{"compound": "cubic InPtZn(110)", "space_group": "F-43m", "system": "6.5 Å slab", "method": "TM", "D(E) averaged from about 0.2 eV below to about 0.2 eV above E_F [states/eV per atom]": 0.495}
{"compound": "rhombohedral Hg2Se3Te2Zn3(11-20)", "space_group": "R3m", "system": "4.2 Å slab", "method": "AM05", "E_vac − E_VBM [eV]": 5.44}
{"compound": "tetragonal Cu4YZn2(100)", "space_group": "I4/mmm", "system": "6.4 Å slab", "method": "vdW-DF-cx", "work function φ [eV]": 3.98}
{"compound": "B2CRh2Y", "system": "(100)-cut slab, approx. thickness 8 Å, Cu instead of the outermost Rh", "method": "DFT (r2SCAN)", "remark": "doubtful", "work function φ [eV]": 4.23}